Compound & Symmetry & Case & Method & Height relative to the unrelaxed step edge [Å] & Lateral offset from the unrelaxed step edge toward the lower terrace [Å] & Nearest B–Mo separation [Å] \\
\hline
molybdenum & Im-3m, no. 229 & adsorbed B* on the (110) facet, bulk-terminated stepped (5 4 -1) surface, step edge along [1-11], terrace width 11.5 Å, one B per 8.1 Å of step length, step site coordinated to 2 Mo at the foot of the step, 1 Mo on the terrace and 1 Mo at the step edge & GGA-PBEsol & -0.75 & 2.17 & 2.14 \\